Computed values

* H-doped Σ17(530)[001] symmetric tilt grain boundary in bcc Mo, interstitial impurity, 1.15 impurity atoms per nm²: PBEsol + Landauer transport (remark: the same calculation in r2SCAN missed its lab check on pure metals' clean boundaries; may not be converged) increase in resistance-area product over the clean boundary -0.020 fΩ m², AR 0.791 fΩ m², average reflection probability R 49.4 %, ballistic Landauer conductance per unit area 0.6248 ×10¹⁵ S/m²
* P at the Σ3(112)[11̄0] symmetric tilt GB in fcc Cu, replacing Cu, 1.6 solute atoms per nm²: LAK + Landauer transport (remark: the same calculation in r2SCAN missed its lab check on pure metals' clean boundaries; may not be converged) increase in resistance-area product over the clean boundary 0.176 fΩ m², AR 0.285 fΩ m², average reflection probability R 24.3 %, ballistic Landauer conductance per unit area 0.8517 ×10¹⁵ S/m²